First-principles data

r²SCAN gives Sb substituting for Te (next to 1 Ga and 2 In) in a sheet of In2Ga4Te3S3 (16.7% Sb) (remark: doubtful) a work function of 5.64 eV. optB88-vdW predicts that the Cr_Mn defect in a sheet of VMn3Te8 (1 of 9 replaced) has a work function of 5.05 eV.